First-principles data

formula & space group & case & functional & remark & typical spacing from one aluminum atom to the closest other aluminum atom [Å] & typical distance d(Al–Sc) to the closest Sc atom [Å] & typical spacing from one scandium atom to the closest other scandium atom [Å] \\
\hline
ScAl & Pm-3m & antisite disorder, long-range order parameter 0.75, where 1 is ordered and 0 random, begun with parallel moments & GGA-PBEsol & relaxed without spin & 2.83 & 2.86 & 3.06 \\